Simulation summary

compound  symmetry  case  functional  remark  result
Zr(NEtMe)4 adsorbed on bare rutile TiO2(110)  -  adsorbed without dissociation, 0.65/nm²  r2SCAN+rVV10  partly dissociated, with a bond stretched by over 18%; at best metastable, as a reacted form is lower in r2SCAN+rVV10; a bond of the surface opens  Bader net charge on the adsorbed molecule or its fragments 0.32 e; vacuum-level change caused by the adsorbate -0.94 eV
initially bare NiSi(010), in the setting Pnma, whose b is the shortest axis, after adsorbing 10.6 S per nm²  -  1.13 nm² cell  r2SCAN+rVV10  a rebuilt layer, which a real surface needn't reach; the starting surface has a lower form  vacuum level relative to the Fermi level 5.49 eV; work-function difference, modified minus unmodified surface 0.71 eV
V_O near the a-Al2O3/1L-WSe2 interface  -  in the amorphous Al2O3, 1.7 Å away from interface 1  HSE06+D3(BJ)  one site in one model; shallow levels aren't counted; a lower structure may be missing  stable defect charge at EF = EV of 1L-WSe2 2 e; energetically favored charge state for a Fermi energy at the bottom of the conduction band of single-layer WSe2 0.00 e
gas-phase oxidative addition of SiH2Cl2 to Rh(CH2CHCH2)(CO) to form Rh(CH2CHCH2)(SiH2Cl)Cl(CO)  -  -  ωB97M-V//ωB97X-D3(BJ)  -  Eckart tunnelling correction κ for the highest-energy TS at 100 °C 1; Eckart tunnelling correction κ for the highest-energy TS at 200 °C 1; Eckart tunnelling correction κ for the highest-energy TS at 300 °C 1; Eckart tunnelling correction κ for the highest-energy TS at 400 °C 1
gas-phase protolysis PtH(CH3)2Cp + H2 → PtH2(CH3)Cp + CH4  -  -  PBE0-D3(BJ)//ωB97X-D3(BJ)  the same calculation in ωB97M-V missed its lab check on transition metals' reaction enthalpies  enthalpy change from reactants to products at 298 K -79.6 kJ/mol
surface reaction H2(ad) → 2 H(ad) on Mo(321) with coadsorbed cyclopentadienyl at 2.4 nm⁻²  -  slab cell with a surface area of 1.67 nm²  optB88-vdW//rev-vdW-DF2  not checked against measurements; the layer has a lower arrangement that the search missed  reaction energy with each species adsorbed separately -0.91 eV
α-cristobalite SiO2(101) slab bearing 4.9 single silanols (≡Si-OH) per square nanometer of surface  -  band of the O-H stretch of OH bonded to Hf (the 3rd highest in wavenumber of 3 such; one mode per cell) at the reacting site after the step O-HfCl(OH)2* + H2O → O-Hf(OH)3* + HCl (earlier: HfCl4 binds at O-H and loses Cl as HCl, then H2O replaces the grafted group's Cl with OH, releasing HCl (twice)), 1.6 nm² per periodic cell  DFT (PBEsol)  such values missed their lab check in r2SCAN+rVV10; the product may have lower forms  ν̃_harm 3708 cm⁻¹
clean Cu(110)  -  ordered monolayer of the phosphonic acid C6H7O3P (R-PO(OH)2 → RPO3H* + ½ H2, R = phenyl), molecules packed at 3.19 per nm², 2 to a cell  rev-vdW-DF2  this kind of calculation missed its lab check; such changes were mostly too negative; a thicker slab binds a little more weakly  change in work function after coating (Δφ) -1.20 eV
zinc indium gallium oxide ZnInGaO4  No. 160  boron at the gallium position (B_Ga), ordered cell, neutral defect density 1e20 cm⁻³  PBEsol (partly with r2SCAN force constants) + T-matrix and Boltzmann transport  the same calculation in r2SCAN missed its lab check; the real, disordered material conducts heat much less well  mean phonon-defect scattering rate at 1 THz (force-constant perturbation only) 0.31 ns⁻¹; mean phonon-defect scattering rate at 1.5 THz (force-constant perturbation only) 2.2 ns⁻¹
splitting of surface-bound SiICH3 into surface-bound CH3 and SiI on the Si-terminated (210) face of HfSi (b shortest, a longest)  -  -  harmonic transition-state theory on RPBE//rev-vdW-DF2  -  log10(k1/s⁻¹), forward step, T = 200 °C -3.7; log10(k1/s⁻¹), forward step, T = 300 °C -0.8; log10(k1/s⁻¹), forward step, T = 400 °C 1.3; log10 kb (s⁻¹ per site, unit coverages) at 300 °C 8.1
HfSiO4  I41/amd  Y on Hf's site next to Y on Hf's site, charge 0, spin 1, about C2h symmetry, nucleus: O with 1 Si at 1.59 Å, 1 Hf at 2.10 Å and 1 Y at 2.36 Å, 2.49 Å from the atom with the most spin, mean of 2 alike  HSE06 hybrid DFT  -  isotropic hyperfine parameter a for ¹⁷O -0.15 MHz; A_dip(¹⁷O) (A∥ = A_iso + 2A_dip) -2.01 MHz; ¹⁷O NQCC -3.13 MHz; ηQ 0.03; net spin within the atom's Voronoi cell 0.023 electrons; l = 1 component of the spin population in the atom's PAW sphere 0.021 electrons
alpha-Al2O3  -  nitrogen–chlorine complex (N_O–Cl_O), charge +1, spin 1/2, about C1 symmetry, nucleus: O with 4 Al at 1.86 to 2.00 Å, 2.64 Å from the atom with the most spin  HSE06 hybrid DFT  -  isotropic hyperfine parameter a for ¹⁷O -15.3 MHz; A_dip(¹⁷O) (A∥ = A_iso + 2A_dip) -6.75 MHz; ¹⁷O NQCC 2.30 MHz; ηQ 0.47; net spin within the atom's Voronoi cell 0.038 electrons; l = 0 projected spin population in the atom's PAW sphere 0.002 electrons
magnesium oxide MgO  -  hydrogen–fluorine complex (H_i–F_O), charge 0, C3v symmetry, local vibrational mode: the highest of 2, 2-fold degenerate  RPBE at r2SCAN's lattice  -  ν_harm 1654 cm⁻¹
amorphous In2O3  -  O atom (bonded to 3 In; 3.44 Å from the defect) at an O vacancy (charge +2; the missing O was bonded to 3 In; nearest metals In at 2.2 Å, In at 2.4 Å, In at 2.6 Å, In at 3.0 Å and In at 3.4 Å)  LAK on r2SCAN geometries  such values missed their lab check; a learned potential made the glass  ¹⁷O C_Q 3.53 MHz
elementary step SiCl4* → SiCl3* + Cl* on CoSi(100) (Co/Si termination) precovered with 6.8 Cl nm⁻²  -  slab cell with a surface area of 1.17 nm²  harmonic transition-state theory on RPBE//rev-vdW-DF2  the surface itself rearranges; the layer rearranges into a higher form than its reference, and a lower one may exist; DFT didn't follow the whole path; may be too fast, as any rise to the separated fragments isn't counted  log₁₀ of the reaction probability per gas-surface collision at 300 °C, without blocking by the layer -36.1
the aqueous cleavage of the Zn-O bond of Zn(OH)(H2O)2-OZn(OH)(H2O)2 (a cluster model of an oxide of In, Ga, Zn or Sn, such as IGZO or ITO) by oxalic acid  -  3 further explicit waters, etchant at 1 mol/L, a path on which the metal first binds the new group  r2SCAN-D4/SMD//B3LYP-D4  this method missed its lab check; includes the metal's uptake of water; the metal may hold too few waters; forms with a further bridge, which can be much lower, were left out  G_rel of the 1st TS (forming Zn–O bond, 25 °C, zero at separated reactants) -78.5 kJ/mol